crystal  symmetry  case  theory  result  experiment
Cu4Ni2Sn3Sb3 (copper nickel tin antimonide)  R32, No. 155  -  optB86b-vdW  DOS within ~0.4 eV of EF 0.416 states/eV per atom; enthalpy of mixing ΔH_mix from the P-6m2 end members Ni2SnSb and Cu2SnSb 4.954 meV per atom  -
TiAu4 intermetallic  I4/m, No. 87  -  WC  DOS within ~0.4 eV of EF 0.745 states/eV per atom  -
NiWS4 (nickel tungsten sulfide)  P2/c, No. 13  -  BEEF-vdW  DOS within ~0.4 eV of EF 0.614 states/eV per atom  -
Hf2PbAs3 (hafnium lead arsenide)  P-4m2, No. 115  -  r²SCAN  DOS within ~0.4 eV of EF 0.395 states/eV per atom; maximum phonon frequency at Γ (simulation cell) 221.5 1/cm  -
Ti2As2TeSe  Imm2, No. 44  -  BEEF-vdW  DOS within ~0.4 eV of EF 0.245 states/eV per atom; enthalpy of mixing ΔH_mix from the Immm end members TiAsTe and TiAsSe 19.23 meV per atom  -
Cs2RbZn3H9  R-3m  -  PBEsol  DOS within ~0.4 eV of EF 0.070 states/eV per atom; GH 18.69 GPa; VRH Young's modulus 47.33 GPa; c11 61.97 GPa; c12 24.35 GPa; c13 9.79 GPa  -
Ca2LaInO (calcium lanthanum indium oxide)  P4/mmm, No. 123  -  LDA  DOS within ~0.4 eV of EF 0.354 states/eV per atom; maximum phonon frequency at Γ (simulation cell) 327.0 1/cm  -
Al2B5N6P  R3m, No. 160  -1.5% biaxial strain parallel to (0001)  HSE06  DOS within ~0.4 eV of EF 0.031 states/eV per atom; energy difference ΔE with respect to the unstrained lattice 6.964 meV per atom; average in-plane normal stress (+ tensile, − compressive) -9.497 GPa  -
rock-salt titanium carbide  -  -  r²SCAN  DOS within ~0.4 eV of EF 0.134 states/eV per atom; GH 193.0 GPa; VRH Young's modulus 464.8 GPa; c11 523.4 GPa; c12 131.2 GPa; c44 191.0 GPa  shear modulus 184 GPa, Young's modulus 440 GPa, C11 524.5 GPa (single crystal, 298 K), C12 113 GPa (cubic, single crystal, 298 K), C44 175 GPa (cubic, single crystal, 298 K)
Ca2PdPtGe6  Amm2  -  PBEsol+U  DOS within ~0.4 eV of EF 0.322 states/eV per atom  -
V10InGa intermetallic  C2/m, No. 12  +2% biaxial strain parallel to (100)  optB88-vdW  DOS within ~0.4 eV of EF 1.103 states/eV per atom; energy difference ΔE with respect to the unstrained lattice 9.749 meV per atom; average in-plane normal stress (+ tensile, − compressive) 4.751 GPa  -
Ag2PdSn intermetallic  P4/mmm, No. 123  -  HSE06  DOS within ~0.4 eV of EF 0.303 states/eV per atom  -
BaCaAu2P2 (barium calcium gold phosphide)  C2/m, No. 12  -  vdW-DF-C09  DOS within ~0.4 eV of EF 0.162 states/eV per atom  -
TaWMo2S8 (tantalum tungsten molybdenum sulfide)  P3m1, No. 156  cell parameters taken from TaWV2S8  r2SCAN+rVV10  DOS within ~0.4 eV of EF 0.176 states/eV per atom  -
CoInO4 (cobalt indium oxide)  P21/c, No. 14  -  r²SCAN  DOS within ~0.4 eV of EF 0.339 states/eV per atom; spin polarization near the Fermi level -92.16 %; maximum phonon frequency at Γ (simulation cell) 697.9 1/cm; maximum local spin moment 0.999 μ_B  -
VMo3 intermetallic  Fm-3m, No. 225  -  rSCAN  DOS within ~0.4 eV of EF 0.532 states/eV per atom; mixing energy relative to Mo and V in the Im-3m structure -103.5 meV per atom  -